First-principles data

At the SevenNet-0 (machine-learned potential) level, Si<sub>2</sub>GeO<sub>6</sub> (C222) (+1% (100) biaxial strain) shows an atomic volume of 15.0 Å³/atom.
At the optB88-vdW level, Nb (Im-3m) shows an elastic constant C<sub>44</sub> of 5.88 GPa, a Poisson's ratio (Voigt–Reuss–Hill average) of 0.453, an aggregate compressional wave velocity V<sub>P</sub> of 4.790 km/s, an isotropic aggregate V<sub>S</sub> of 1.405 km/s and a θ<sub>D</sub>^el of 181.4 K. In experiments on it, the C44 is 28.5 GPa (300 K), the Poisson's ratio is 0.38, the longitudinal speed of sound is 5.07 km/s, the transverse speed of sound is 2092 m/s, or 2.092 km/s (293 K) and the Debye temperature is 275 K (bcc, 298 K).